Q: What does r²SCAN give for ScAu2Zn4 (space group P42/mnm)?
A: The colour parameter L* is 81, the colour parameter a* is 1, the colour coordinate b* is -1 and the C* (CIELAB color) is 2.

Task: estimate the r2SCAN+rVV10 result for InSnBi₂ (space group P4/mmm, #123).
Answer: average imaginary part of the interband relative permittivity (800–2500 nm) 52

Task: estimate the HSE result for W₃CrP₈ (space group Cm, #8).
Answer: computed band gap 0.0 eV

Q: What does r²SCAN give for Sc₂AsTe (space group P6₃/mmc, #194)?
A: The λ at the reflectance dip is 480 nm and the reflectivity at the dip is 32 %.